DFT results

[HSE12] ordered Hg0.2Zn0.8S0.6Te0.4 (No. 160), (11-20) surface plane, 6.1 Å thick: ionisation energy = 6.3 eV
[r2SCAN+rVV10] Pb4 Se1 Sn1 Te4 (No. 166), (11-20) surface plane, 4.5 Å thick: ionisation energy = 4.8 eV
[SCAN+rVV10] K2 O4 P1 Tl1 (No. 44), (100) surface plane, 14.2 Å thick: ionisation energy = 5.2 eV
[DFT (PBEsol)] potassium sulfhydrate (No. 63), (100) surface plane, 9.3 Å thick: ionisation energy = 4.6 eV
[r2SCAN+D3(BJ)] S6 Sn2 Zr1 (No. 162), sheet, 1-layer-thick film: ionisation energy = 7.2 eV
[DFT-LDA] ordered In0.5Ga0.5Se (No. 25), sheet, 1-layer-thick film: ionisation energy = 5.9 eV
[vdW-DF3-opt1] Bi2 Ca2 Cd1 (No. 36), (100) surface plane, 9.5 Å thick: ionisation energy = 4.2 eV
[WC] LiTlSe2 (I-42d), (110) surface, 6.3 Å film: ionisation energy = 5.7 eV